{"compound": "BiNO4", "space_group": "Aem2", "system": "atomically thin sheet, 2-layer-thick film", "method": "rVV10", "theoretical band gap [eV]": 2.67}